{"formula": "the gas-phase dissociative ionization e⁻ + ZrH(NHMe)3 → Zr(NHMe)3 + H⁺ + 2 e⁻", "xc": "r2SCAN-D4//ωB97X-D3(BJ)", "remark": "not checked against measurements", "thermochemical threshold energy at 0 K [eV]": 16.66}
{"formula": "electron ionization of gaseous GeF2(NH2)2 with neutral loss of GeF2(NH2) to leave NH2⁺ and 2 free electrons", "xc": "CCSD(T)//ωB97X-D3(BJ)", "remark": "not checked against measurements", "thermochemical threshold energy at 0 K [eV]": 15.06}
{"formula": "gas-phase dissociative ionization e⁻ + SiBr(NMe2)2 → Si(NMe2)2⁺ + Br + 2 e⁻", "xc": "PBE0-D3(BJ)//ωB97X-D3(BJ)", "remark": "not checked against measurements", "thermochemical threshold energy at 0 K [eV]": 9.75}
{"formula": "the gas-phase dissociative electron attachment e⁻ + Sn(tBu)(NMe2)2 → Sn(tBu)(NMe2) + NMe2⁻", "xc": "PBE0-D3(BJ)//ωB97X-D3(BJ)", "remark": "not checked against measurements", "thermochemical threshold energy at 0 K [eV]": 0.78}
{"formula": "gas-phase dissociative ionization e⁻ + ZnMe(OMe) → ZnMe + OCH3⁺ (rearranged) + 2 e⁻", "xc": "ωB97M-V//ωB97X-D3(BJ)", "remark": "not checked against measurements", "thermochemical threshold energy at 0 K [eV]": 10.85}
{"formula": "the gas-phase dissociative electron attachment e⁻ + Si(OH)(OtBu)3 → Si(OH)(OtBu)2 + OtBu⁻", "xc": "PBE0-D3(BJ)//ωB97X-D3(BJ)", "remark": "not checked against measurements", "thermochemical threshold energy at 0 K [eV]": 3.48}
{"formula": "the gas-phase dissociative ionization e⁻ + MgBr(OH) → MgBr + OH⁺ + 2 e⁻", "xc": "CCSD(T)//ωB97X-D3(BJ)", "remark": "not checked against measurements", "thermochemical threshold energy at 0 K [eV]": 17.63}
{"formula": "dissociative attachment of a free electron to SO2 (gas phase, products SO⁻ and O)", "xc": "CCSD(T)//ωB97X-D3(BJ)", "remark": "not checked against measurements", "thermochemical threshold energy at 0 K [eV]": 4.43}
{"formula": "gas-phase EI fragmentation GaCl2(OH2) + e⁻ → [GaCl(OH2)]⁺ + Cl + 2e⁻", "xc": "PBE0-D3(BJ)//ωB97X-D3(BJ)", "remark": "not checked against measurements", "thermochemical threshold energy at 0 K [eV]": 10.93}
{"formula": "electron-attachment-induced CF3 loss from gas-phase Se(CF3)2 giving Se(CF3)⁻", "xc": "ωB97M-V//ωB97X-D3(BJ)", "remark": "not checked against measurements", "thermochemical threshold energy at 0 K [eV]": -0.19}
{"formula": "gas-phase dissociative ionization e⁻ + YCp3 → YCp2⁺ + Cp + 2 e⁻", "xc": "r2SCAN-D4//ωB97X-D3(BJ)", "remark": "not checked against measurements", "thermochemical threshold energy at 0 K [eV]": 8.67}
{"formula": "free-electron attachment to gas-phase Ru(OH) producing the atomic ruthenium anion and neutral OH", "xc": "r2SCAN-D4//ωB97X-D3(BJ)", "remark": "not checked against measurements; an atom's spin-orbit lowering may be too small", "thermochemical threshold energy at 0 K [eV]": 2.51}
{"formula": "gas-phase dissociative ionization e⁻ + RuCpCl → RuCl + Cp⁺ + 2 e⁻", "xc": "PBE0-D3(BJ)//ωB97X-D3(BJ)", "remark": "not checked against measurements", "thermochemical threshold energy at 0 K [eV]": 12.52}
{"formula": "electron-attachment-induced OH loss from gas-phase GaH2(OH) giving GaH2⁻", "xc": "B2GP-PLYP-D3(BJ)//ωB97X-D3(BJ)", "remark": "not checked against measurements", "thermochemical threshold energy at 0 K [eV]": 3.55}
{"formula": "gas-phase dissociative electron attachment e⁻ + AlMe2Br → AlMe2 + Br⁻", "xc": "CCSD(T)//ωB97X-D3(BJ)", "remark": "not checked against measurements", "thermochemical threshold energy at 0 K [eV]": 1.31}
{"formula": "dissociative attachment of a free electron to MoF3 (gas phase, products MoF2⁻ and F)", "xc": "B2GP-PLYP-D3(BJ)//ωB97X-D3(BJ)", "remark": "not checked against measurements; a ground state's spin is unsure", "thermochemical threshold energy at 0 K [eV]": 4.07}